Relaxed structures from a DFT study of C on O's site next to N on O's site in Ga2O3 (C2/m); at a 3-fold site of O

They can include metastable forms, forms that only their symmetry keeps from distorting, and reference structures, such as a clean host or a free molecule. Many lattices were held, and may come from another functional. Learned potentials proposed many of the starting structures, and made any amorphous part.

A supercell with the defect (1 C, 32 Ga, 1 N and 46 O atoms, charge +1), relaxed in r2SCAN:
80
Lattice="-7.5171 -1.5199 5.6388 -6.1283 7.5996 -0.0022 -4.7395 -7.5996 -5.6432" pbc="T T T"
O -8.84 -2.981 -5.229
Ga -6.951 -6.099 -4.579
Ga -6.93 -3.012 -4.569
O -5.037 -6.082 -4.254
O -11.167 -1.515 -4.236
Ga -4.03 -4.566 -3.992
Ga -10.155 0.001 -3.987
Ga -10.182 -3.021 -3.919
O -7.322 -4.557 -3.477
O -7.383 -7.582 -3.395
O -7.3 -1.52 -3.401
O -9.693 -6.076 -2.241
O -9.659 -3.04 -2.166
O -3.573 -1.649 -2.214
O -9.605 -0.023 -2.247
O -9.676 3.025 -2.224
Ga -6.808 -4.585 -1.721
Ga -12.966 -3.031 -1.654
Ga -12.962 -0.003 -1.657
Ga -6.822 1.504 -1.663
Ga -6.814 -1.509 -1.627
O -11.96 -4.545 -1.37
O -11.951 -1.52 -1.395
O -5.789 0.006 -1.388
O -11.944 1.508 -1.414
O -5.792 3.029 -1.446
O -5.865 -3.058 -1.343
Ga -10.026 -7.588 -1.069
Ga -10.068 -4.584 -1.073
Ga -10.044 -1.504 -1.059
Ga -3.849 -0.061 -1.069
Ga -10.026 1.508 -1.11
Ga -3.939 -3.086 -1.03
O -8.156 -4.618 -0.42
O -14.305 -3.058 -0.352
O -8.146 1.538 -0.359
O -8.148 4.551 -0.359
O -14.294 -0.004 -0.348
O -8.138 -1.535 -0.248
O -1.99 -0.045 -0.188
O -10.222 0.036 0.202
O -10.209 -6.064 0.343
O -16.349 -1.52 0.332
O -4.104 -1.52 0.348
O -4.12 1.542 0.286
O -10.18 -3.008 0.394
O -10.237 3.056 0.352
Ga -8.271 -3.188 0.852
Ga -14.472 1.482 1.044
Ga -8.321 3.091 1.021
Ga -14.48 -1.531 1.058
Ga -8.404 0.079 1.061
Ga -8.347 6.09 1.106
O -12.556 -4.577 1.344
O -12.579 -1.544 1.317
O -12.564 1.528 1.349
O -6.398 3.06 1.346
O -6.465 -3.027 1.438
O -6.489 -0.011 1.414
Ga -11.567 0.005 1.513
Ga -5.453 1.509 1.635
Ga -11.566 -3.053 1.661
Ga -5.432 -1.505 1.652
Ga -11.55 3.036 1.681
O -8.674 -4.544 2.167
O -14.834 -0.006 2.209
O -8.692 1.636 2.192
O -8.712 4.575 2.218
N -9.25 -0.946 2.652
C -10.458 -0.613 2.999
O -11.069 6.086 3.419
O -11.105 3.019 3.467
Ga -14.358 3.043 3.949
Ga -8.216 1.537 3.959
Ga -8.186 -1.497 4.156
O -13.346 4.562 4.241
O -7.188 0.038 4.302
Ga -11.431 4.595 4.582
Ga -11.508 1.658 4.79
O -9.6 1.47 5.226

A supercell with the defect (1 C, 32 Ga, 1 N and 46 O atoms, charge +1), relaxed in HSE06:
80
Lattice="-7.5171 -1.5199 5.6388 -6.1283 7.5996 -0.0022 -4.7395 -7.5996 -5.6432" pbc="T T T"
O -8.837 -2.982 -5.216
Ga -6.949 -6.098 -4.574
Ga -6.923 -3.008 -4.564
O -5.031 -6.084 -4.26
O -11.163 -1.515 -4.242
Ga -4.037 -4.567 -3.998
Ga -10.16 -0.001 -3.993
Ga -10.191 -3.022 -3.922
O -7.292 -4.555 -3.475
O -7.36 -7.579 -3.389
O -7.277 -1.519 -3.396
O -9.629 -0.026 -2.253
O -9.717 -6.078 -2.244
O -9.689 -3.043 -2.169
O -3.598 -1.651 -2.213
O -9.705 3.021 -2.227
Ga -6.798 -4.584 -1.718
Ga -12.96 -3.032 -1.65
Ga -12.958 -0.002 -1.651
Ga -6.812 1.509 -1.658
Ga -6.804 -1.507 -1.623
O -11.969 -4.548 -1.366
O -11.958 -1.519 -1.389
O -5.792 0.009 -1.383
O -11.949 1.508 -1.407
O -5.792 3.034 -1.437
O -5.868 -3.058 -1.338
Ga -10.03 -7.586 -1.072
Ga -10.076 -4.588 -1.076
Ga -10.047 -1.506 -1.065
Ga -3.85 -0.063 -1.07
Ga -10.027 1.504 -1.118
Ga -3.94 -3.089 -1.032
O -8.157 -4.619 -0.433
O -14.308 -3.059 -0.361
O -14.298 -0.003 -0.356
O -8.148 1.537 -0.371
O -8.15 4.546 -0.371
O -8.138 -1.541 -0.258
O -1.993 -0.044 -0.187
O -10.216 0.034 0.202
O -16.345 -1.522 0.34
O -4.12 1.548 0.297
O -10.206 -6.063 0.353
O -10.176 -3.012 0.402
O -4.103 -1.517 0.36
O -10.235 3.061 0.363
Ga -8.267 -3.199 0.839
Ga -14.468 1.477 1.05
Ga -8.319 3.095 1.021
Ga -14.476 -1.532 1.062
Ga -8.404 0.081 1.063
Ga -8.347 6.095 1.112
O -12.549 -4.575 1.339
O -12.574 -1.548 1.312
O -6.395 3.059 1.341
O -6.463 -3.031 1.43
O -6.487 -0.013 1.409
O -12.553 1.519 1.351
Ga -11.565 -0.004 1.502
Ga -5.441 -1.508 1.647
Ga -5.462 1.508 1.632
Ga -11.565 -3.054 1.661
Ga -11.555 3.033 1.68
O -8.646 -4.548 2.166
O -14.809 -0.009 2.214
O -8.669 1.638 2.19
O -8.684 4.579 2.22
N -9.247 -0.938 2.66
C -10.457 -0.621 2.994
O -11.092 6.089 3.414
O -11.132 3.025 3.468
Ga -14.351 3.048 3.95
Ga -8.218 1.535 3.959
Ga -8.191 -1.488 4.165
O -13.357 4.573 4.242
O -7.193 0.041 4.309
Ga -11.434 4.602 4.576
Ga -11.511 1.67 4.804
O -9.605 1.471 5.215

A supercell with the defect (1 C, 32 Ga, 1 N and 46 O atoms, charge +1), relaxed in PBEsol:
80
Lattice="-7.5171 -1.5199 5.6388 -6.1283 7.5996 -0.0022 -4.7395 -7.5996 -5.6432" pbc="T T T"
O -8.84 -2.982 -5.229
Ga -6.95 -6.1 -4.573
Ga -6.927 -3.013 -4.567
O -5.034 -6.083 -4.251
O -11.165 -1.517 -4.238
Ga -4.031 -4.567 -3.991
Ga -10.156 -0.001 -3.987
Ga -10.183 -3.022 -3.919
O -7.325 -4.557 -3.477
O -7.391 -7.581 -3.392
O -7.307 -1.522 -3.401
O -9.687 -6.076 -2.24
O -9.655 -3.042 -2.167
O -3.563 -1.645 -2.215
O -9.598 -0.024 -2.248
O -9.67 3.026 -2.224
Ga -6.804 -4.583 -1.722
Ga -12.966 -3.031 -1.657
Ga -12.962 -0.002 -1.655
Ga -6.821 1.506 -1.662
Ga -6.812 -1.508 -1.628
O -11.964 -4.546 -1.371
O -11.954 -1.52 -1.398
O -5.792 0.007 -1.387
O -11.946 1.509 -1.412
O -5.793 3.031 -1.448
O -5.866 -3.057 -1.343
Ga -10.025 -7.587 -1.073
Ga -10.072 -4.584 -1.074
Ga -10.046 -1.505 -1.064
Ga -3.85 -0.053 -1.073
Ga -10.026 1.507 -1.115
Ga -3.94 -3.083 -1.033
O -8.155 -4.62 -0.421
O -14.304 -3.06 -0.353
O -8.146 1.538 -0.357
O -8.148 4.552 -0.359
O -14.294 -0.004 -0.346
O -8.137 -1.535 -0.248
O -1.988 -0.043 -0.183
O -10.223 0.034 0.199
O -10.209 -6.063 0.343
O -16.35 -1.521 0.33
O -4.104 -1.518 0.346
O -4.122 1.542 0.288
O -10.179 -3.006 0.394
O -10.237 3.055 0.351
Ga -8.267 -3.191 0.849
Ga -8.32 3.09 1.023
Ga -14.481 -1.532 1.062
Ga -8.404 0.074 1.065
Ga -14.472 1.48 1.05
Ga -8.348 6.091 1.111
O -12.552 -4.576 1.343
O -12.578 -1.546 1.314
O -6.398 3.059 1.346
O -6.461 -3.03 1.439
O -6.487 -0.011 1.415
O -12.561 1.526 1.351
Ga -11.569 0.004 1.514
Ga -5.432 -1.506 1.65
Ga -5.456 1.508 1.638
Ga -11.566 -3.052 1.663
Ga -11.549 3.034 1.681
O -8.679 -4.543 2.166
O -14.842 -0.008 2.212
O -8.701 1.634 2.192
O -8.719 4.575 2.217
N -9.247 -0.94 2.66
C -10.462 -0.614 2.998
O -11.062 6.086 3.416
O -11.099 3.017 3.467
Ga -14.358 3.045 3.948
Ga -8.218 1.536 3.957
Ga -8.184 -1.496 4.161
O -13.347 4.564 4.237
O -7.189 0.04 4.303
Ga -11.43 4.595 4.575
Ga -11.51 1.657 4.791
O -9.6 1.466 5.226

A supercell with the defect (1 C, 32 Ga, 1 N and 46 O atoms, charge +1), relaxed in RPBE:
80
Lattice="-7.5171 -1.5199 5.6388 -6.1283 7.5996 -0.0022 -4.7395 -7.5996 -5.6432" pbc="T T T"
O -8.85 -2.988 -5.25
Ga -6.954 -6.102 -4.57
Ga -6.939 -3.02 -4.565
O -5.039 -6.081 -4.238
O -11.17 -1.519 -4.22
Ga -4.023 -4.565 -3.986
Ga -10.15 -0.001 -3.98
Ga -10.169 -3.023 -3.915
O -7.38 -4.56 -3.473
O -7.435 -7.583 -3.393
O -7.355 -1.525 -3.397
O -9.639 -6.072 -2.244
O -9.602 -3.037 -2.17
O -3.514 -1.645 -2.221
O -9.553 -0.021 -2.247
O -9.617 3.031 -2.228
Ga -6.818 -4.581 -1.725
Ga -12.973 -3.032 -1.661
Ga -12.968 -0.001 -1.662
Ga -6.828 1.501 -1.668
Ga -6.827 -1.508 -1.631
O -5.785 3.025 -1.475
O -11.955 -4.544 -1.384
O -5.862 -3.055 -1.356
O -11.95 -1.521 -1.411
O -5.788 0.002 -1.403
O -11.941 1.512 -1.431
Ga -10.014 -7.589 -1.079
Ga -10.06 -4.578 -1.077
Ga -10.042 -1.502 -1.066
Ga -3.843 -0.05 -1.076
Ga -10.02 1.514 -1.118
Ga -3.935 -3.079 -1.04
O -8.146 -4.614 -0.401
O -14.294 -3.061 -0.341
O -14.283 -0.004 -0.336
O -8.134 1.539 -0.344
O -8.138 4.556 -0.342
O -8.131 -1.526 -0.231
O -1.974 -0.047 -0.184
O -10.239 0.039 0.199
O -10.22 -6.061 0.332
O -16.362 -1.522 0.32
O -4.114 -1.52 0.333
O -4.128 1.532 0.27
O -10.246 3.052 0.335
O -10.192 -2.998 0.387
Ga -8.281 -3.174 0.877
Ga -8.326 3.087 1.031
Ga -14.492 -1.531 1.069
Ga -8.41 0.072 1.068
Ga -14.484 1.489 1.057
Ga -8.355 6.085 1.115
O -12.588 -1.537 1.333
O -12.562 -4.577 1.356
O -6.49 -0.007 1.431
O -12.573 1.538 1.36
O -6.401 3.059 1.357
O -6.469 -3.024 1.461
Ga -11.573 0.018 1.531
Ga -5.443 1.509 1.641
Ga -11.568 -3.048 1.668
Ga -5.425 -1.502 1.655
Ga -11.541 3.041 1.68
O -8.733 -4.534 2.178
O -14.891 -0.003 2.215
O -8.75 1.633 2.199
O -8.772 4.57 2.222
N -9.252 -0.96 2.647
C -10.456 -0.603 3.005
O -11.014 6.081 3.413
O -11.044 3.007 3.455
Ga -14.367 3.038 3.949
Ga -8.215 1.533 3.954
Ga -8.177 -1.509 4.148
O -13.335 4.551 4.224
O -7.179 0.034 4.286
Ga -11.419 4.587 4.568
Ga -11.497 1.641 4.763
O -9.587 1.459 5.235
